Calculated properties

Y₇Au₂Te₂ (space group Imm2, no. 44) by PBEsol -> density of states within about 0.4 eV of the Fermi level 0.962 states/eV per atom
Fr₂AgF₆ (space group Fm-3m, no. 225), V_Ag⁰ defect, 36 atoms per supercell by HSE06 (remark: doubtful: the average over energy may be far from the value at the Fermi level itself, and can even change the other way) -> density of states within about 0.4 eV of the Fermi level 1.196 states/eV per atom
Cr4AlTe8 (space group F-43m), neutral Cr vacancy, 26-atom cell by HSE06 -> density of states within about 0.4 eV of the Fermi level 0.300 states/eV per atom, spin polarisation near the Fermi level 3.24 %, net spin moment of the cell 17.63 μB, largest spin moment on one atom 3.404 μB
IrPt3Ge4 (space group Pm) by HSE06 -> density of states within about 0.4 eV of the Fermi level 0.212 states/eV per atom
Sc₄Pt₂AuAg (space group R-3m, no. 166), Hᵢ⁰ defect, 32 atoms per supercell by LDA -> density of states within about 0.4 eV of the Fermi level 0.743 states/eV per atom
Mg₄La₂RhAg (space group Amm2, no. 38), Agᵢ⁰ defect, 32 atoms per supercell by HSE06 (remark: doubtful: a label or description may not fit the structure that was computed) -> density of states within about 0.4 eV of the Fermi level 0.467 states/eV per atom
Ir₂Rh (space group P4/mmm, no. 123), V_Rh⁰ defect, 54 atoms per supercell by HSE06 -> density of states within about 0.4 eV of the Fermi level 0.818 states/eV per atom
delta′-niobium nitride, B_N defect, 1-in-18 replacement by r2SCAN -> density of states within about 0.4 eV of the Fermi level 0.256 states/eV per atom
Sc₂Ni₅Cu₅ (space group Pmmm, no. 47), Hf_Sc defect (next to 10 Cu and 8 Ni), 1-in-4 replacement by rev-vdW-DF2 -> density of states within about 0.4 eV of the Fermi level 0.720 states/eV per atom
CaSc₂In₉ (space group P4/mmm, no. 123), V_In⁰ defect (site 2 of 4), 24 atoms per supercell by r²SCAN+D3(BJ)-ATM (remark: doubtful) -> density of states within about 0.4 eV of the Fermi level 0.458 states/eV per atom
Sr₃RhN₃ (space group P6₃/m, no. 176), V_N⁰ defect, 28 atoms per supercell by HSEsol -> density of states within about 0.4 eV of the Fermi level 0.270 states/eV per atom
Sc₅AsSe₄ (space group Immm, no. 71), V_Se⁰ defect (site 1 of 2), 30 atoms per supercell by HSE06 -> density of states within about 0.4 eV of the Fermi level 0.451 states/eV per atom